When Na<sub>3</sub>LiS<sub>4</sub> (P-6m2, no. 187) is calculated with PBEsol (remark: doubtful), the static dielectric constant is 9.

When MoSi<sub>3</sub>C<sub>4</sub> (P3m1, no. 156) is calculated with PBEsol, the volume is 11 Å³/atom.